{"formula": "La5In2Bi", "sg": "I4/mcm", "xc": "DFT-r2SCAN", "Drude plasma energy ħΩ_p [eV]": 1.68, "Fermi-surface rms average of vF [×10⁵ m/s]": 2.07, "figure of merit ρ0λ [×10⁻¹⁶ Ω m²]": 39.6, "plasma frequency along the direction where it is lowest [eV]": 1.47, "highest plasma frequency ωp in any direction [eV]": 2.05, "product of bulk resistivity and mean free path (ρ0λ) along the optimal axis [×10⁻¹⁶ Ω m²]": 29.3}
{"formula": "Pd2RhS4", "sg": "Imma", "xc": "DFT-r2SCAN", "Drude plasma energy ħΩ_p [eV]": 2.52, "Fermi-surface rms average of vF [×10⁵ m/s]": 2.70, "figure of merit ρ0λ [×10⁻¹⁶ Ω m²]": 22.4, "plasma frequency along the direction where it is lowest [eV]": 2.37, "highest plasma frequency ωp in any direction [eV]": 2.73, "product of bulk resistivity and mean free path (ρ0λ) along the optimal axis [×10⁻¹⁶ Ω m²]": 18.7}
{"formula": "Y7P3", "sg": "P6_3mc, #186", "xc": "r2SCAN+rVV10", "Drude plasma energy ħΩ_p [eV]": 1.47, "Fermi-surface rms average of vF [×10⁵ m/s]": 1.75, "figure of merit ρ0λ [×10⁻¹⁶ Ω m²]": 43.4, "plasma frequency along the direction where it is lowest [eV]": 1.15, "highest plasma frequency ωp in any direction [eV]": 1.95, "product of bulk resistivity and mean free path (ρ0λ) along the optimal axis [×10⁻¹⁶ Ω m²]": 25.6}
{"formula": "CuAuSi2", "sg": "P2/m, #10", "xc": "DFT-r2SCAN", "Drude plasma energy ħΩ_p [eV]": 4.59, "Fermi-surface rms average of vF [×10⁵ m/s]": 10.2, "figure of merit ρ0λ [×10⁻¹⁶ Ω m²]": 24.7, "plasma frequency along the direction where it is lowest [eV]": 3.72, "highest plasma frequency ωp in any direction [eV]": 5.34, "product of bulk resistivity and mean free path (ρ0λ) along the optimal axis [×10⁻¹⁶ Ω m²]": 20.2}